{"formula": "Ni(Me-amd)2 + H2 thermal ALD process for Ni on Ni(111)", "case": "doses: 10 Pa for 2 s then 100 Pa for 10 s, with 5 s purges, Me-amd: N,N'-dimethylacetamidinate", "xc": "a mean-field microkinetic model on rev-vdW-DF2 (worse than guessing on published processes)", "remark": "this model missed its lab check; the model has no sink for the precursor's carbon, so any that stays limits growth; the precursor may go on decomposing, so the real window may end far lower; the film may be impure", "lowest deposition temperature within the ALD window, scanned from 50 to 400 °C [°C]": 300}
{"formula": "thermal ALD of Ru on Ru(10-15) from Ru(dmbd)(CO)3, then O2", "case": "doses: 10 Pa for 2 s then 100 Pa for 10 s, with 5 s purges, dmbd: 2,3-dimethylbutadiene", "xc": "a mean-field microkinetic model on rev-vdW-DF2 (worse than guessing on published processes)", "remark": "this model missed its lab check; every site acts as a step edge in the model; the precursor already loosens a ligand as it lands; the model has no sink for the precursor's carbon, so any that stays limits growth; saturation is unsure, as dense layers rebuild the surface; rests on which adsorbates are assumed to crowd each other; the precursor may go on decomposing, so the real window may end far lower; the film may be impure; the window has gaps", "lowest deposition temperature within the ALD window, scanned from 50 to 400 °C [°C]": 100}